{"compound": "gas-phase ion-pair formation e⁻ + RuMe(CO)2 → Ru(CO)2⁺ + CH3⁻ + e⁻", "method": "B2GP-PLYP-D3(BJ)//ωB97X-D3(BJ)", "remark": "not checked against measurements", "thermodynamic threshold energy at 0 K [eV]": 9.84}
{"compound": "gas-phase dissociative ionization e⁻ + BMeBr → BBr + CH3⁺ + 2 e⁻", "method": "B2GP-PLYP-D3(BJ)//ωB97X-D3(BJ)", "remark": "not checked against measurements", "thermodynamic threshold energy at 0 K [eV]": 12.69}
{"compound": "ionizing collision of an electron with a free TaCl₄I molecule producing TaCl₃I + Cl⁺ + 2e", "method": "ωB97M-V//ωB97X-D3(BJ)", "remark": "not checked against measurements", "thermodynamic threshold energy at 0 K [eV]": 16.45}
{"compound": "gas-phase dissociative ionization e⁻ + GeMeCl → GeCl + CH3⁺ + 2 e⁻", "method": "PBE0-D3(BJ)//ωB97X-D3(BJ)", "remark": "not checked against measurements", "thermodynamic threshold energy at 0 K [eV]": 12.65}